Simulation summary

Q: What does HSE06 on r2SCAN geometries give for an O atom (bonded to 4 In; 2.74 Å from the defect) at an O vacancy (charge +2; the missing O was bonded to 4 In; nearest metals In at 2.3 Å, In at 2.5 Å, In at 2.5 Å, In at 2.6 Å and In at 3.1 Å) in amorphous form of In2O3 (remark: such values missed their lab check; a learned potential made the glass)?
A: The quadrupole coupling C_Q of ¹⁷O is -2.51 MHz.

Task: estimate the LAK on r2SCAN geometries result for an O atom (bonded to 3 In and 1 Ga; 3.18 Å from the defect) at interstitial H (charge -1; as a hydroxyl; nearest metals Zn at 2.5 Å, Zn at 2.6 Å, In at 2.6 Å, In at 2.8 Å and Ga at 2.9 Å) in amorphous form of InGaZnO4 (remark: such values missed their lab check; a learned potential made the glass; metals trap two of the electrons, and in HSE06 such forms are almost never as stable as charge +1; includes a lasting rearrangement of the glass; the sign means little, as η is near 1).
Answer: quadrupole coupling C_Q of ¹⁷O 2.10 MHz

Task: estimate the r2SCAN meta-GGA result for an O atom (bonded to 3 In and 1 Zn; 3.05 Å from the defect) at an O vacancy (charge 0; the missing O was bonded to 3 In and 1 Ga; nearest metals In at 1.7 Å, Ga at 1.7 Å, In at 2.6 Å, In at 2.8 Å and In at 3.5 Å) in a-InGaZnO (In:Ga:Zn = 3:1:1) (remark: such values missed their lab check; a learned potential made the glass).
Answer: quadrupole coupling C_Q of ¹⁷O -2.17 MHz and field-gradient asymmetry η 0.61

Q: What does r2SCAN meta-GGA give for an O atom (bonded to 3 Ga; 2.74 Å from the defect) at an O vacancy holding one H (charge +1; as H on metal; the missing O was bonded to 3 Ga; nearest metals Ga at 1.9 Å, Ga at 2.3 Å, Ga at 2.3 Å, Zn at 2.5 Å and Ga at 3.4 Å) in amorphous In-Ga-Zn oxide (In:Ga:Zn = 1:2:1) (remark: such values missed their lab check; a learned potential made the glass)?
A: The quadrupole coupling C_Q of ¹⁷O is 5.42 MHz and the field-gradient asymmetry η is 0.64.

Q: What does LAK on r2SCAN geometries give for an O atom (bonded to 1 In and 3 Zn; 3.09 Å from the defect) at an O vacancy (charge 0; the missing O was bonded to 1 Ga and 3 Zn; nearest metals Zn at 1.4 Å, Zn at 1.6 Å, Zn at 2.0 Å, Ga at 2.5 Å and Zn at 2.9 Å) in amorphous In-Ga-Zn oxide (In:Ga:Zn = 1:3:6) (remark: such values missed their lab check; a learned potential made the glass)?
A: The quadrupole coupling C_Q of ¹⁷O is 1.92 MHz.

Q: What does HSE06 on r2SCAN geometries give for an O atom (bonded to 2 Ga and 1 Zn; 2.96 Å from the defect) at an O vacancy holding one H (charge +1; as H on metal; the missing O was bonded to 2 Ga and 1 Zn; nearest metals Ga at 1.8 Å, Zn at 2.0 Å, Ga at 2.5 Å, Zn at 3.1 Å and Ga at 3.3 Å) in amorphous Ga-Zn-O with Ga:Zn = 2:1 (remark: such values missed their lab check; a learned potential made the glass; the sign means little, as η is near 1)?
A: The quadrupole coupling C_Q of ¹⁷O is 5.07 MHz.

Q: What does r2SCAN meta-GGA give for an O atom (bonded to 2 Ga and 1 Zn; 2.99 Å from the defect) at interstitial H (charge -1; as a hydroxyl; nearest metals Ga at 2.3 Å, Zn at 2.4 Å, Ga at 2.5 Å, Ga at 2.6 Å and Ga at 2.7 Å) in amorphous Ga-Zn-O with Ga:Zn = 5:1 (remark: such values missed their lab check; a learned potential made the glass; metals trap two of the electrons, and in HSE06 such forms are almost never as stable as charge +1; includes a lasting rearrangement of the glass)?
A: The quadrupole coupling C_Q of ¹⁷O is 5.30 MHz and the field-gradient asymmetry η is 0.81.

Task: estimate the r2SCAN meta-GGA result for an O atom (bonded to 2 In and 1 Ga; to 3 In and 1 Ga without the defect; 1.78 Å from the defect) at interstitial H (charge +1; as a hydroxyl; nearest metals In at 2.7 Å, In at 2.7 Å, In at 2.7 Å, Ga at 3.0 Å and In at 3.3 Å) in amorphous In-Ga-O with In:Ga = 1:1 (remark: such values missed their lab check; a learned potential made the glass).
Answer: quadrupole coupling C_Q of ¹⁷O 3.70 MHz and field-gradient asymmetry η 0.34

Q: What does HSE06 on r2SCAN geometries give for an O atom (bonded to 1 In, 1 Ga and 2 Zn at 1.87 to 2.60 Å) in a-InGaZnO (In:Ga:Zn = 1:1:2) (pristine structure from quench run 2) (remark: such values missed their lab check; a learned potential made the glass)?
A: The quadrupole coupling C_Q of ¹⁷O is 2.60 MHz.

Task: estimate the r2SCAN with semicore states result for an O atom (bonded to 4 In at 2.10 to 2.31 Å) in a-InGaZnO (In:Ga:Zn = 2:3:1) (pristine structure from quench run 2) (remark: such values missed their lab check; a learned potential made the glass; the sign means little, as η is near 1).
Answer: quadrupole coupling C_Q of ¹⁷O -2.36 MHz

Q: What does HSE06 on r2SCAN geometries give for an O atom (of a hydroxyl; neighbours Zn at 1.99 Å (which has 4 O), Ga at 2.10 Å (5 O); H at 0.981 Å; 0.98 Å from the defect) at interstitial H (charge -1; as a hydroxyl; nearest metals Zn at 2.3 Å, Ga at 2.4 Å, Ga at 2.4 Å, In at 2.8 Å and In at 3.2 Å) in amorphous In-Ga-Zn oxide (In:Ga:Zn = 1:3:2) (remark: such values missed their lab check; a learned potential made the glass; metals trap two of the electrons, and in HSE06 such forms are almost never as stable as charge +1; includes a lasting rearrangement of the glass)?
A: The quadrupole coupling C_Q of ¹⁷O is -5.17 MHz and the field-gradient asymmetry η is 0.76.

Task: estimate the LAK on r2SCAN geometries result for an O atom (bonded to 2 In, 1 Ga and 1 Zn; 3.26 Å from the defect) at interstitial H (charge -1; as a hydroxyl; nearest metals Zn at 2.5 Å, Ga at 2.5 Å, In at 2.8 Å, Zn at 2.8 Å and In at 3.0 Å) in a-InGaZnO (In:Ga:Zn = 2:2:1) (remark: such values missed their lab check; a learned potential made the glass; metals trap two of the electrons, and in HSE06 such forms are almost never as stable as charge +1).
Answer: quadrupole coupling C_Q of ¹⁷O 3.10 MHz

Q: What does r2SCAN meta-GGA give for an O atom (bonded to 3 In; 2.98 Å from the defect) at an O vacancy holding one H (charge -1; as H on metal; the missing O was bonded to 4 In; nearest metals In at 1.9 Å, In at 2.1 Å, In at 2.3 Å, In at 2.6 Å and Zn at 3.1 Å) in amorphous In-Zn-O with In:Zn = 1:1 (remark: such values missed their lab check; a learned potential made the glass; it may ionize in a larger cell; metals trap two of the electrons, and in HSE06 such forms are almost never as stable as charge +1)?
A: The quadrupole coupling C_Q of ¹⁷O is -3.53 MHz and the field-gradient asymmetry η is 0.69.

Q: What does LAK on r2SCAN geometries give for an O atom (bonded to 2 In, 1 Ga and 1 Zn at 1.82 to 2.31 Å) in a-InGaZnO (In:Ga:Zn = 3:1:2) (pristine structure from quench run 5) (remark: such values missed their lab check; a learned potential made the glass)?
A: The quadrupole coupling C_Q of ¹⁷O is 2.79 MHz.

Q: What does r2SCAN with semicore states give for an O atom (bonded to 1 In and 2 Zn at 1.92 to 2.09 Å) in amorphous In-Ga-Zn oxide (In:Ga:Zn = 4:2:3) (defect-free, quenched sample 3) (remark: such values missed their lab check; a learned potential made the glass)?
A: The quadrupole coupling C_Q of ¹⁷O is 4.83 MHz.

Task: estimate the LAK on r2SCAN geometries result for an O atom (bonded to 1 In and 3 Zn; 3.76 Å from the defect) at an O vacancy (charge +2; the missing O was bonded to 3 In and 1 Zn; nearest metals In at 2.0 Å, In at 2.2 Å, In at 2.6 Å, Zn at 2.8 Å and Zn at 2.9 Å) in amorphous In-Zn-O with In:Zn = 1:3 (remark: such values missed their lab check; a learned potential made the glass; includes a lasting rearrangement of the glass).
Answer: quadrupole coupling C_Q of ¹⁷O -2.70 MHz

Q: What does LAK on r2SCAN geometries give for an O atom (bonded to 3 In; 2.87 Å from the defect) at an O vacancy (charge +2; the missing O was bonded to 3 In and 1 Zn; nearest metals In at 2.3 Å, In at 2.4 Å, In at 2.4 Å, Zn at 2.7 Å and Ga at 3.6 Å) in a-InGaZnO (In:Ga:Zn = 4:1:1) (remark: such values missed their lab check; a learned potential made the glass; includes a lasting rearrangement of the glass)?
A: The quadrupole coupling C_Q of ¹⁷O is 3.70 MHz.

Task: estimate the LAK on r2SCAN geometries result for an O atom (bonded to 3 Ga; 3.16 Å from the defect) at an O vacancy holding two H (charge +2; as one H on metal and a hydroxyl; the missing O was bonded to 3 Ga; nearest metals Ga at 1.8 Å, Ga at 1.9 Å, Ga at 2.2 Å, Ga at 2.8 Å and Ga at 2.9 Å) in amorphous form of Ga2O3 (remark: such values missed their lab check; a learned potential made the glass).
Answer: quadrupole coupling C_Q of ¹⁷O 4.67 MHz

Q: What does r2SCAN meta-GGA give for an O atom (bonded to 3 In; 2.63 Å from the defect) at interstitial H (charge -1; as H on metal; nearest metals In at 1.8 Å, In at 2.1 Å, In at 2.8 Å, In at 2.8 Å and In at 2.8 Å) in amorphous In-Ga-Zn oxide (In:Ga:Zn = 10:1:1) (remark: such values missed their lab check; a learned potential made the glass; usually not the lowest form at this charge; the sign means little, as η is near 1)?
A: The quadrupole coupling C_Q of ¹⁷O is -4.59 MHz and the field-gradient asymmetry η is 0.98.

Task: estimate the HSE06 on r2SCAN geometries result for an O atom (bonded to 2 In and 2 Zn; 2.73 Å from the defect) at an O vacancy holding one H (charge +1; as H on metal; the missing O was bonded to 2 In and 2 Zn; nearest metals Zn at 1.7 Å, In at 2.5 Å, In at 2.7 Å, Zn at 2.8 Å and Ga at 3.1 Å) in a-InGaZnO (In:Ga:Zn = 5:1:3) (remark: such values missed their lab check; a learned potential made the glass; includes a lasting rearrangement of the glass).
Answer: quadrupole coupling C_Q of ¹⁷O -1.90 MHz

Task: estimate the HSE06 on r2SCAN geometries result for an O atom (of a hydroxyl; neighbours In at 2.27 Å (which has 5 O), In at 2.39 Å (6 O), In at 2.43 Å (6 O); H at 0.976 Å; 0.98 Å from the defect) at interstitial H (charge +1; as a hydroxyl; nearest metals In at 2.4 Å, In at 2.5 Å, In at 2.6 Å, In at 2.8 Å and In at 3.3 Å) in amorphous In-Zn-O with In:Zn = 5:1 (remark: such values missed their lab check; a learned potential made the glass).
Answer: quadrupole coupling C_Q of ¹⁷O -5.66 MHz and field-gradient asymmetry η 0.55

Q: What does LAK on r2SCAN geometries give for an O atom (of a hydroxyl; neighbours Zn at 1.99 Å (which has 4 O), Zn at 2.03 Å (5 O); H at 0.969 Å; 0.97 Å from the defect) at interstitial H (charge -1; as a hydroxyl; nearest metals Zn at 2.4 Å, Zn at 2.4 Å, Ga at 3.1 Å, In at 3.4 Å and Ga at 3.4 Å) in a-InGaZnO (In:Ga:Zn = 1:1:4) (remark: such values missed their lab check; a learned potential made the glass; metals trap two of the electrons, and in HSE06 such forms are almost never as stable as charge +1; the sign means little, as η is near 1)?
A: The quadrupole coupling C_Q of ¹⁷O is -6.74 MHz and the field-gradient asymmetry η is 0.98.

Q: What does LAK on r2SCAN geometries give for an O atom (bonded to 2 In and 1 Ga at 2.02 to 2.06 Å) in a-InGaZnO (In:Ga:Zn = 2:1:1) (pristine structure from quench run 7) (remark: such values missed their lab check; a learned potential made the glass)?
A: The quadrupole coupling C_Q of ¹⁷O is 5.26 MHz.

Q: What does LAK on r2SCAN geometries give for an O atom (bonded to 3 In and 1 Ga at 1.88 to 2.35 Å) in a-InGaZnO (In:Ga:Zn = 3:2:1) (pristine structure from quench run 1) (remark: such values missed their lab check; a learned potential made the glass)?
A: The quadrupole coupling C_Q of ¹⁷O is 1.56 MHz.

Task: estimate the LAK on r2SCAN geometries result for an O atom (bonded to 3 Ga at 1.85 to 1.94 Å) in amorphous In-Ga oxide (In:Ga = 1:5) (defect-free, quenched sample 2) (remark: such values missed their lab check; a learned potential made the glass).
Answer: quadrupole coupling C_Q of ¹⁷O 6.38 MHz

Q: What does r2SCAN meta-GGA give for an O atom (bonded to 3 In and 1 Ga; 3.97 Å from the defect) at an O vacancy (charge +2; the missing O was bonded to 2 In and 1 Zn; nearest metals Zn at 2.1 Å, In at 2.2 Å, In at 2.3 Å, In at 3.3 Å and Zn at 3.5 Å) in a-InGaZnO (In:Ga:Zn = 2:1:3) (remark: such values missed their lab check; a learned potential made the glass)?
A: The quadrupole coupling C_Q of ¹⁷O is 2.69 MHz and the field-gradient asymmetry η is 0.50.

Task: estimate the LAK on r2SCAN geometries result for an O atom (bonded to 1 In, 1 Ga and 2 Zn at 1.84 to 2.38 Å) in a-InGaZnO (In:Ga:Zn = 5:1:6) (pristine structure from quench run 1) (remark: such values missed their lab check; a learned potential made the glass).
Answer: quadrupole coupling C_Q of ¹⁷O -3.50 MHz

Q: What does r2SCAN meta-GGA give for an O atom (bonded to 2 Ga and 1 Zn; 3.36 Å from the defect) at an O vacancy (charge 0; the missing O was bonded to 1 In and 1 Ga; nearest metals Ga at 1.6 Å, In at 1.7 Å, Ga at 2.8 Å, Zn at 3.0 Å and Ga at 3.7 Å) in a-InGaZnO (In:Ga:Zn = 1:4:1) (remark: such values missed their lab check; a learned potential made the glass)?
A: The quadrupole coupling C_Q of ¹⁷O is 5.93 MHz and the field-gradient asymmetry η is 0.18.